Computed values

formula	space group	system	functional	sum of B atomic spin populations [electrons]	sum of N atomic spin populations [electrons]	sum of Zn atomic spin populations [electrons]
BN (boron nitride)	F-43m	substitutional Zn on the B site, defect charge +1, total spin 1, approximate point group C3v	r2SCAN on HSE06 geometries	-0.03	1.89	0.14